{"formula": "triclinic MgGeO6H6", "sg": "P-1", "xc": "HSE06+D3", "magnetic moment [μB/atom]": 0.00}
{"formula": "rhombohedral SnMgLu6O12", "sg": "R-3", "xc": "HSE06", "density [g/cm³]": 8.52, "energy above competing phases [meV/atom]": 50}
{"formula": "monoclinic RhLaSiO5", "sg": "C2/c", "case": "non-spin-polarized", "xc": "r²SCAN", "computed band gap [eV]": 0.63}
{"formula": "tetragonal ZnCr2Ge", "sg": "P4/mmm", "xc": "r²SCAN", "density [g/cm³]": 6.79, "energy above competing phases [meV/atom]": 60, "cohesive energy [eV/atom]": 3.07, "states at Fermi level [per eV per atom]": 0.31}